Ca3Au7Ge4 (C2/m) by r2SCAN meta-GGA => DOS at the Fermi level 0.32 per eV per atom